First-principles data

Compound; System; Functional; Shortest bond from adsorbate O to surface Ru [Å]; C-H bond length within the adsorbate [Å]; C-O bond length within the adsorbate [Å]
CH₃O(ads) on Ru(0001) precovered with cyclopentadienyl (Cp) groups at 1.9 per nm²; 1.59 nm² cell; rev-vdW-DF2; 2.15; 1.10; 1.42